Calculated properties

According to HSE06 on r2SCAN geometries, an In atom (bonded to 6 O; 3.33 Å from the defect) at an O vacancy holding one H (charge +1; as H on metal; the missing O was bonded to 2 In and 1 Ga; nearest metals Ga at 1.9 Å, In at 2.1 Å, In at 2.7 Å, In at 3.5 Å and In at 3.6 Å) in non-crystalline InGaZnO4 (remark: such values missed their lab check, which had only other elements; a learned potential made the glass) has a quadrupole coupling C_Q of ¹¹⁵In of 150 MHz. According to r2SCAN+rVV10, the short-circuited Mo(110)/Pca2_1-Hf0.5Zr0.5O2(001)/Mo(110) heterostructure (8 cation planes thick, ordered alloy, bcc Mo strained to fit the film, abrupt single-domain model, polarization counted from cubic fluorite, with 1/2 O removed and 1/2 F added for each outermost cation at its top interface, polarized away from the top interface, at the interface that the polarization points away from) (remark: not checked against measurements) has a greatest height of the film's O beyond its outermost cations of 1.35 Å. At the rev-vdW-DF2 level, Sc(acac)3 adsorbed on Al/Sc-terminated Al3Sc(111) (acac: acetylacetonate) (remark: this method missed its lab check on binding energies) shows a harmonic free energy of adsorption at 10 Pa (200 °C) of -1.17 eV, a harmonic free energy of adsorption at 10 Pa (300 °C) of -0.79 eV and a harmonic free energy of adsorption at 10 Pa (400 °C) of -0.42 eV. At the PBEsol + Boltzmann transport with a constant mean free path level, LiIrAl2 (Fm-3m) (r2SCAN structure) (remark: not checked against measurements) shows a transverse orbital magnetoresistance Δρ/ρ (averaged over three axes, with field times mean free path at 100 T nm) of 0.42 %, a transverse orbital magnetoresistance Δρ/ρ (averaged over three axes, with field times mean free path at 1000 T nm) of 16 %, a longitudinal orbital magnetoresistance Δρ/ρ (averaged over three axes, with field times mean free path at 100 T nm) of 0.29 % and a longitudinal orbital magnetoresistance Δρ/ρ (averaged over three axes, with field times mean free path at 1000 T nm) of 11 %. At the transition-state theory on optB88-vdW//r2SCAN+rVV10 level, the reaction [C4H9O3P]H* + Mo(NtBu)2(NMe2)2 → [C4H9O3P]Mo(NtBu)2(NMe2)* + HNMe2 (Mo(NtBu)2(NMe2)2 = bis(tert-butylimido)bis(dimethylamido)molybdenum) at a full inhibitor layer of butylphosphonic acid (bound by BuPO3H2 + OH* → PC4H10O3* + H2O; 3.4 per nm²), less one molecule per cell, on a-SiO2 slab with 4.1 surface OH per nm² (1.45 nm² cell, gas at 10 Pa) (remark: not checked against measurements; a chelated product may be lower; a lower path may exist; from a constrained structure, not a true saddle; one patch of a glass that a learned potential made; the slab has a lower form; the top may be a constrained point on the way into the layer; with estimated vibrations) shows a log10 of the reverse rate constant in s⁻¹ (250 °C) of 0.1. At the rev-vdW-DF2 level, the elementary step *SiCl → *Cl + *Si on the Si-terminated tetragonal WSi2(112) surface (remark: this method missed its lab check) shows an activation barrier from the adsorbed reactant of 0.32 eV. At the r2SCAN+rVV10 level, the band of the bend of OH bonded to three Zn (the higher in wavenumber of 2 such; 2 modes per cell) at the reacting site before the step O-H* + SiMe3(NMe2) → O-SiMe3* + HNMe2 on hydroxylated wurtzite ZnO(0001) (5.6 bridging OH/nm²) (1.1 nm² cell) (remark: such values missed their lab check in r2SCAN+rVV10; the slab has an unscreened polarization field) shows a harmonic wavenumber of the band's lowest mode of 571 cm-1 and a harmonic wavenumber of the band's highest mode of 592 cm-1. At the rev-vdW-DF2 level, the reaction Ir(EtCp)(cod)* → Ir(cod)* + (EtCp)* on Ir(211) (cod: 1,5-cyclooctadiene) (remark: this method missed its lab check) shows an activation barrier from the adsorbed reactant of 0.54 eV and an energy of the transition state relative to the gas-phase reactant of -3.81 eV. According to transition-state theory on RPBE//r2SCAN+rVV10, the etch step SF6(g) → 2 F (each on 2 Hf) + SF4 (on 1 O) (SF6 breaking its S-F bond) on pristine monoclinic HfO2(001) (1.06 nm² cell) (remark: not checked against measurements; the surface is metastable, as it has a lower form) has a log10 of the rate of crossing the barrier in s⁻¹ (from the gas at 1 Torr, per free site, 25 °C) of -18.1, a log10 of the rate of crossing the barrier in s⁻¹ (from the gas at 1 Torr, per free site, 250 °C) of -8.8 and a log10 of the rate of crossing the barrier in s⁻¹ (from the gas at 1 Torr, per free site, 600 °C) of -3.6. According to scalar-relativistic CCSD(T), the isolated neutral Mo–Ba diatomic system (lowest electronic state found, relative to the separate atoms) (remark: not checked against measurements) has an interaction energy (0.8 Å apart) of 654.8 eV, an interaction energy (0.9 Å apart) of 418.2 eV, an interaction energy (1 Å apart) of 273.9 eV, an interaction energy (1.1 Å apart) of 179.4 eV, an interaction energy (1.2 Å apart) of 119.2 eV and an interaction energy (1.3 Å apart) of 78.78 eV. At the transition-state theory on r2SCAN+rVV10 level, the reaction GeH4 → GeH3* + H* on bare Ge(100), with buckled dimers (p(2×2)) (1.28 nm² cell, gas at 10 Pa) (remark: this method missed its lab check on sticking probabilities; a by-product's leaving isn't counted; a lower path may exist; the product can fall back, so it assumes a further step that takes 1 s) shows a log10 of the net rate per site in s⁻¹, ignoring competing reactions (150 °C) of -1.0, a log10 of the net rate per site in s⁻¹, ignoring competing reactions (250 °C) of -0.4, a log10 of the net rate per site in s⁻¹, ignoring competing reactions (350 °C) of -0.1 and a log10 of the net rate per site in s⁻¹, ignoring competing reactions (450 °C) of -0.7. According to harmonic transition-state theory on r2SCAN+rVV10//rev-vdW-DF2, the conversion of Ti(CH3CH(CH2)CH3)Cl3* + H* to TiCl3* + CH3CH(CH3)CH3* over the Al-terminated (110) surface of Al3Ti (remark: the same calculation in rev-vdW-DF2 missed its lab check on barriers) has a log10 of the forward rate constant in s⁻¹ (200 °C, per site at unit coverages) of 4.8, a log10 of the forward rate constant in s⁻¹ (300 °C, per site at unit coverages) of 6.4 and a log10 of the forward rate constant in s⁻¹ (400 °C, per site at unit coverages) of 7.5. At the r2SCAN-D4//PBE0-D3(BJ) level, the gas-phase reaction GaH2(NHtBu) → GaH + tBuNH2 (remark: not checked against measurements) shows a reaction enthalpy at 298 K of 131.3 kJ/mol. At the r2SCAN+rVV10 level, the band of the rock of NH2 bonded to Hf and Si (one mode per cell) at the reacting site after the step N-HfCl3* + NH3 → N-HfCl2(NH2)* + HCl (earlier: HfCl4 binds at N-H and loses Cl as HCl) on β-Si3N4(0001) with NH2 and NH coverages of 6.0 and 6.0 nm⁻² (1.5 nm² cell) (remark: the product may have lower forms; less sure, as it couples to atoms that were held) shows a share of the named motion in the band of 28 %. At the r²SCAN level, an O atom (bonded to 3 In; 2.87 Å from the defect) at interstitial H (charge -1; as H on metal; nearest metals In at 1.9 Å, In at 2.2 Å, In at 2.5 Å, In at 3.4 Å and In at 3.6 Å) in amorphous mixed oxide of indium, gallium and zinc in the atomic proportions 10:1:1 (remark: not checked against measurements; a learned potential made the glass; usually not the lowest form at this charge; includes a lasting rearrangement of the glass; without the cell's charged background, about 0.2 eV higher per unit of positive charge; with the core hole its sign may differ) shows an initial-state O 1s binding-energy shift (relative to its element's mean in the defect-free film) of -0.07 eV and an initial-state O 1s binding-energy shift (relative to the same atom without the defect) of -0.09 eV. At the RPBE//rev-vdW-DF2 level, the reaction Al(CH3)ClI* → AlClI* + CH3* on Al-terminated γ-TiAl(110) (remark: this method puts whole depositions too far uphill) shows a reaction energy (each species adsorbed separately) of 0.15 eV.